Computed values

amorphous InGaZnO4 generated with a cooling rate of 3 K/ps, O atom (bonded to 1 In and 3 Zn at 1.96 to 2.11 Å), pristine, quenched model 3 | LAK on r2SCAN geometries (remark: such values missed their lab check; a learned potential made the glass) | ¹⁷O quadrupole coupling constant (C_Q): -2.76 MHz